compound; space group; system; method; remark; result
the gas-phase ligand exchange Ir(hfac)(CO)2 + AlCl3 → IrCl(CO)2 + Al(hfac)Cl2; -; hfac: hexafluoroacetylacetonate; PW6B95-D3(BJ)//ωB97X-D3(BJ); not checked against measurements; ΔH of reaction at 298 K -24.5 kJ/mol
monoclinic HfO2; P21/c; Sr on Hf's site next to Ti on Hf's site, charge -1, spin 1/2, about C1 symmetry, nucleus: O with 1 Ti at 1.86 Å, 1 Hf at 2.12 Å, 1 O at 2.12 Å and 1 Sr at 2.50 Å, 2.12 Å from the atom with the most spin; hybrid DFT (HSE06); this charge is never the stable one; "¹⁷O A-tensor eigenvalue of smallest magnitude 0.03 MHz; ¹⁷O A-tensor eigenvalue of intermediate magnitude 1.68 MHz; principal component of A(¹⁷O) with the largest absolute value -182 MHz; core contribution to the ¹⁷O Fermi contact term 53.3 MHz"
titanium trialuminide; I4/mmm, no. 139; D0₂₂, shear (001)/[010], all other stress components relaxed; DFT (PBEsol); the same calculation in r2SCAN missed its lab check; ideal shear strength (ISS) taken as the first peak in true stress 15.8 GPa
α-cristobalite SiO2(101) with 4.9 single silanols per nm²; -; "band of the bend of OH bonded to Hf (the lower in wavenumber of 2 such; one mode per cell) at the reacting site after the step O-Hf(C5H5)(OH)2* + H2O → O-Hf(OH)3* + CpH (earlier: HfCp(NMe2)3 binds at O-H and loses NMe2 as HNMe2, then H2O replaces the grafted group's NMe2 with OH, releasing HNMe2 (twice)), 1.6 nm² cell"; r²SCAN+rVV10; "such values missed their lab check in r2SCAN+rVV10; the product may have lower forms"; "harmonic vibrational frequency 541 cm⁻¹; harmonic wavenumber with deuterium substituted for hydrogen 420 cm⁻¹"
zinc-blende gallium(III) phosphide; F-43m, no. 216; O-S pair (O_P–S_P), charge +1, spin 1/2, about Cs symmetry, nucleus: P with 4 Ga at 2.34 to 2.37 Å, 6.03 Å from the atom with the most spin; hybrid DFT (HSE06); "this charge is never the stable one; the isotropic part lacks core polarization"; "isotropic component of the phosphorus-31 hyperfine tensor 21.2 MHz; dipolar ³¹P hyperfine coupling T (A∥ = A_iso + 2T) 4.06 MHz"
reaction Cu(iPr-amd)* + H* → Cu* + HiPr-amd* on Al-terminated θ-CuAl2(001) precovered with 16.4 H per nm²; -; 1.83 nm² cell, HiPr-amd: N,N'-diisopropylacetamidine, iPr-amd: N,N'-diisopropylacetamidinate; rev-vdW-DF2; "the barrier may be too high, as the path starts above the reactants' lowest state; the surface itself rearranges; the layer rearranges into a higher form than its reference, and a lower one may exist; may include a further rebuilding of the surface; the barrier may be too low, as DFT didn't follow the whole path"; "breaking Cu-N bond distance at the TS 2.25 angstrom; transition-state N–H distance for the bond being formed 1.53 angstrom; magnitude of the imaginary frequency at the transition state in the rigid-slab approximation 1227 cm⁻¹; net QTAIM charge on the adsorbate in the transition state -1.23 e; E_ZPE(TS) − E_ZPE(IS) -0.07 eV"
Si dangling bond (backed by two O and one Si) with added O near the interface of SiO2 on Si(001) (model 2); -; d_int = 0.9 Å (in a-SiO2, from interface #1); hybrid DFT (HSE06); "one site in one model; the passivant also bonds to other atoms"; "M_tot (spin) for charge state -1 0.00 μB; shortest bond length of the O atom, to Si, charge state -1 1.610 angstrom; intrinsic atomic orbital charge, O atom, q = -1 -0.93 e"
cubic boron nitride; -; Si-H pair (Si_B–H_i), charge +1, spin 1/2, about C3v symmetry, nucleus: Si with 1 H at 1.63 Å and 4 N at 1.70 Å, part of the defect, 1.63 Å from the atom with the most spin; r²SCAN on HSE06 geometries; this charge is never the stable one; spin-up minus spin-down electron count in the atom's Voronoi cell 0.031 electrons
IrCl(CO) adsorbed on Al/Ir-terminated IrAl(110) precovered with 4.9 I per nm²; -; 1.02 nm² cell; r²SCAN+rVV10//rev-vdW-DF2; the same calculation in rev-vdW-DF2 missed its lab check on clean surfaces; "ΔE_form, energy zero set by solid Ir and CH4, H2O, HCl and H2 gases 1.31 eV; change in adsorption energy relative to the clean surface (positive = weaker binding) 0.52 eV"
the gas-phase abstraction Rh(Me-amd)(CO)2 + F → Rh(CH3NC(CH3)NCH2)(CO)2 + HF; -; Me-amd: N,N'-dimethylacetamidinate; transition-state theory with Eckart tunneling on PBE0-D3(BJ)//ωB97X-D3(BJ); "not checked against measurements; in ωB97M-V at 300 °C it's limited by collisions, so only an upper bound; a lower saddle may exist; overstated, as the saddle lies below the reactants"; "log10 k at 100 °C (high-pressure limit, k in cm³ molecule⁻¹ s⁻¹) -9.3; log10 k at 200 °C (high-pressure limit, k in cm³ molecule⁻¹ s⁻¹) -9.2; log10 k at 300 °C (high-pressure limit, k in cm³ molecule⁻¹ s⁻¹) -9.2; log10 k at 400 °C (high-pressure limit, k in cm³ molecule⁻¹ s⁻¹) -9.2"
nickel disilicide; Fm-3m, no. 225; C1 fluorite lattice, fully relaxed shear along [110] on the (001) plane; DFT (r2SCAN); -; "d(Si–Si) (most elongated Si–Si bond, shear strain γ = 0%) 2.692 angstrom; d(Si–Si) (most elongated Si–Si bond, shear strain γ = 1.4%) 2.693 angstrom; d(Si–Si) (most elongated Si–Si bond, shear strain γ = 3.5%) 2.705 angstrom; d(Si–Si) (most elongated Si–Si bond, shear strain γ = 7%) 2.743 angstrom; d(Si–Si) (most elongated Si–Si bond, shear strain γ = 10.5%) 2.792 angstrom; d(Si–Si) (most elongated Si–Si bond, shear strain γ = 14%) 2.843 angstrom"
gas-phase dissociative ionization e⁻ + Ru(CO)(tBu-dad) → Ru(CO)⁺ + tBu-dad + 2 e⁻; -; tBu-dad: 1,4-di-tert-butyl-1,4-diazabutadiene; PBE0-D3(BJ)//ωB97X-D3(BJ); "not checked against measurements; a ground state's spin is unsure"; reaction threshold energy from thermochemistry at 0 K 10.34 eV